Q: What does r²SCAN+SOC give for FeOCl-type titanium nitride bromide?
A: The electronic band gap at the r2SCAN+SOC level is 0.90 eV.